compound & symmetry & system & method & remark & result \\
\hline
BN & F-43m & C on B's site next to a vacancy of N, charge +1, spin 1/2, about C3v symmetry, nucleus: B with 4 N at 1.56 to 1.57 Å, 5.25 Å from the atom with the most spin, mean of 3 alike & hybrid DFT (HSE06) & in a test radical the isotropic part was over 25% off the all-electron value & isotropic ¹¹B hyperfine coupling constant 2.74 MHz; b(¹¹B) (A∥ = a + 2b) 0.53 MHz \\
aluminum nitride (AlN) & - & V_Al-B_Al associate, charge -1, spin 1, about C1 symmetry, nucleus: B with 4 N at 1.59 to 1.66 Å, part of the defect, 1.59 Å from the atom with the most spin & PBEsol on HSE06 geometries & - & isotropic ¹¹B hyperfine coupling constant -8.82 MHz; b(¹¹B) (A∥ = a + 2b) 1.09 MHz; nuclear quadrupole coupling constant of ¹¹B -0.42 MHz; net spin within the atom's Voronoi cell -0.006 electrons \\